B3 zinc(II) oxide(110) surface; the study of adsorption in HSE06 (starting from r2SCAN's structures); OH adsorption energy (HSE06) 1.71 eV